DFT results

1. Al2Ge2O7 in C2/m: EV93 (remark: doubtful) hole mass (harmonic mean over directions) 1.883 m_e
2. AgAlB4 in #71: MVS density of states within about 0.2 eV of the Fermi level 0.168 states/eV per atom
3. ordered Hf0.5Ti0.5Li in #99, fixed HfTiAg2 cell: GGA-PBEsol resistivity times mean free path, ρλ (in the basal plane) 11.03 10⁻¹⁶ Ω m², resistivity times mean free path, ρλ (along c) 18.49 10⁻¹⁶ Ω m²
4. RhSiY in #129: r²SCAN density of states within about 0.2 eV of the Fermi level 0.611 states/eV per atom, shear modulus (Hill average) 68.14 GPa, Young's modulus (Hill average) 169.9 GPa, elastic constant C11 213.1 GPa, elastic constant C12 85.28 GPa, elastic constant C13 78.67 GPa